Calculated properties

formula; space group; system; theory; remark; result
triclinic ordered Mg0.1Zn0.3Cd0.6S0.2Te0.8; P1; -; vdW-DF2; -; calculated energy gap 0.48 eV
monoclinic ordered Sn0.375Si0.625; Pm; Er-for-Sn substitution (site 1 of 3), 1 out of 12; MACE-MPA-0 (machine-learned potential); -; substitutional energy 0.97 eV
trigonal LiBa3Ru2O9; P-3m1; neutral Ba monovacancy (site 1 of 2), cell size N_atoms = 30; hybrid DFT (HSE06); -; near-Fermi-level density of states (DOS, window half-width ≈ 0.4 eV) 0.406 states/eV per atom
orthorhombic KRbTiBrCl5; Imm2; -; r2SCANh; -; calculated energy gap 2.96 eV
monoclinic Mg4Pt2Ga3(001) surface; C2/m; 10.9-Å-thick slab; hybrid DFT (HSE06); doubtful; near-Fermi-level density of states (DOS, window half-width ≈ 0.2 eV) 0.330 states/eV per atom
orthorhombic Zr2TiO4; Fmmm; -; DFT (LDA); -; near-Fermi-level density of states (DOS, window half-width ≈ 0.4 eV) 0.352 states/eV per atom
Ga3Al2As3Sb2; Imm2; neutral Al vacancy (next to 2 As and 2 Sb), 30-atom cell; DFT (r2SCAN); -; "mean outward NN displacement Δr around the defect -0.260 angstrom; largest displacement magnitude among host-lattice atoms 0.462 angstrom"
C15 Laves phase TaV2; -; Nb-for-vanadium substitution, 1 out of 16; hybrid DFT (HSE06); -; substitutional energy 0.30 eV
hexagonal Hf2InN; P6_3/mmc; Zr-for-Hf substitution, 1 out of 16; r2SCAN+SOC; -; near-Fermi-level density of states (DOS, window half-width ≈ 0.4 eV) 0.335 states/eV per atom
monoclinic Ca2GaGeAs(010) surface; P2_1/m; 8.3-Å-thick slab; TM; doubtful: the gap is so narrow that the bands may be crossed or inverted; calculated energy gap 0.10 eV
LaTe2S; -; neutral La monovacancy in a sheet, cell size N_atoms = 32; hybrid DFT (HSE06); doubtful; electron work function 5.38 eV
tetragonal Ta4WMn5(101) surface; P4/mmm; 11.8-Å-thick slab; DFT (r2SCAN); -; "average nearest-neighbour interatomic distance 2.518 angstrom; film thickness (nucleus to nucleus) 11.01 angstrom; shortest interatomic distance d_min 2.342 angstrom"